DFT results

LaYBiTe (R3m), Br substituting for Te, 1 in 7 | PBEsol | density of states within about 0.4 eV of the Fermi level 0.502 states/eV per atom
Hf₅Se₇Te₃ (P3m1, no. 156) | BEEF-vdW | density of states within about 0.4 eV of the Fermi level 0.228 states/eV per atom
BaCa₂Mg (P4/mmm, no. 123), Cu_Mg, 1 in 8 | WC | density of states within about 0.4 eV of the Fermi level 1.149 states/eV per atom
Au8Ag3Ga2 (Cmmm), neutral Ga-on-Au antisite (9-fold site), 26-atom cell | HSE06 | density of states within about 0.4 eV of the Fermi level 0.278 states/eV per atom